1. an O vacancy near the interface of amorphous Al2O3 on amorphous SiO2, 4.1 Å into the amorphous Al2O3 from interface 2, at a site bonded to 3 Al: r²SCAN (remark: one site in one model; a metastable level in HSE06; includes a wider rearrangement of the stack; the carrier is trapped on other atoms nearby; not converged with the cell's size; an unsure charge correction; a lower structure may be missing; the same calculation in HSE06 missed its lab check) transition level above valence band of amorphous Al2O3 (+2/+1) 3.48 eV